Ti6P2O [C2/m] by r2SCAN meta-GGA => volume 13.8 Å3/atom
Sr-Ag-Al compound SrAg2Al2 [Cmme, #67], substitutional Ge on the Al site (Ge_Al) (4-fold site), 1 in 12 by r2SCAN meta-GGA => substitutional energy 0.07 eV